| Crystal | Symmetry | Functional | Elastic constant C44 [GPa] |
|---|---|---|---|
| rhombohedral Mg2GeSiO6 | No. 146 | rigid-ion Morse (force field) | 63.83 |